r2SCAN+rVV10 predicts that an N atom (in C8H19MoN2O; bonded to C and Mo; accepting an H bond from O) of the adsorbed product of the step O-Mo(NtBu)2(NMe2)* + H2O → O-Mo(NtBu)2(OH)* + HNMe2 (earlier: Mo(NtBu)2(NMe2)2 binds at O-H and loses NMe2 as HNMe2) on α-cristobalite SiO2(101) with 4.9 single silanols per nm² (coverage 0.61 per nm²) (remark: the product may have lower forms) has an internuclear distance of the nitrogen-carbon bond of 1.45 Å, an internuclear distance of the nitrogen-molybdenum bond of 1.75 Å, a H···A hydrogen-bond length (accepted from O) of 2.20 Å and a z coordinate relative to the highest non-hydrogen atom of the slab without adsorbate of 2.1 Å. PBEsol at r2SCAN's lattice gives the N–Ti complex (Nᵢ–Ti_Si) in 4H-silicon carbide (4H host, defect with charge -1 and Cs point-group symmetry) a N-C bond distance at the defect site of 1.377 Å.